Calculated properties

formula; system; functional; remark; result
hydroxylated rutile SnO2(110), with 4.7 terminal OH and 4.7 bridging OH per nm², after adsorbing 1.6 HCl per nm²; removal of one surface atom as H2O(g), 1.29 nm² cell; HSE06//r2SCAN+rVV10; "not checked against measurements; an upper bound; sensitive to the slab's thickness"; lowest-energy removal cost among the sites examined, any ligands taken off the surface 0.73 eV
gas-phase reaction between MoOF4 and SiF2 yielding the insertion product MoO(SiF3)F3; -; r2SCAN-D4//ωB97X-D3(BJ); the same calculation in ωB97M-V missed its lab check on transition metals' reaction enthalpies; ΔrH(298 K) -175.8 kJ mol⁻¹
hcp Zn asymmetric GB, 70°, (-1 -4 5 14)/(3 -2 -1 0); -; GGA-PBEsol; "not checked against measurements; a lower structure may exist; may depend on the cell's size"; grain boundary energy per unit area 0.36 J m-2
H-covered Si(001)-2×1; band of the bend of GeH bonded to B, Ge and two Si (2 modes per cell) at the reacting site after the step BH3(g) + H* → BH2* + H2(g) (at a surface Ge atom next to Ge), 2.4 nm² cell; GGA-PBEsol; the product may have lower forms; ω_harm (intensity-weighted mean) 521 cm⁻¹